First-principles data

| compound | symmetry | case | theory | remark | surface energy [J/m^2] |
|---|---|---|---|---|---|
| tetragonal HfZr3Au2 | P4mm | (110) surface plane, 9.2 Å slab | r2SCAN+rVV10+SOC | doubtful: it includes the strain energy of another functional's geometry | 2.12 |